a-GaZnO (Ga:Zn = 1:5), Zn atom (bonded to 4 O; 3.94 Å from the defect) at an O vacancy holding one H (charge +1; as H on metal; the missing O was bonded to 1 Ga and 3 Zn; nearest metals Ga at 1.7 Å, Zn at 2.0 Å, Zn at 2.3 Å, Zn at 2.4 Å and Zn at 3.4 Å)
functional: r2SCAN meta-GGA
remark: not checked against measurements; a learned potential made the glass; without the cell's charged background, about 0.2 eV higher per unit of positive charge; with the core hole its sign may differ
initial-state Zn 1s core-level binding energy shift relative to the Zn average in the defect-free film: 0.04 eV
initial-state Zn 1s core-level binding energy shift relative to the same atom in the defect-free structure: 0.34 eV

HfZrO4 [Pc], Sc on Hf's site next to interstitial H, polar orthorhombic phase, Hf and Zr in alternate (001) planes, charge -1, spin 1/2, about C1 symmetry, nucleus: Zr with 7 O at 2.06 to 2.30 Å, with the most spin
functional: DD-PBE0 on HSE06 geometries
remark: not checked against measurements; this charge is never the stable one
e²qQ/h (⁹¹Zr): 29.1 MHz